DFT results

At the DFT-PBEsol level, TiV2C2 [R-3m] shows a stiffness matrix element C33 of 469.6 GPa, a stiffness matrix element C44 of 113.6 GPa, a ν_VRH of 0.253, a longitudinal wave speed cL in a polycrystal of 8.757 km/s, a polycrystalline transverse sound velocity of 5.034 km/s and a θD from elastic constants of 763.8 K.

At the DFT-r2SCAN level, HfTa5W6 [Immm] shows a V/N of 17.0 Å³/atom.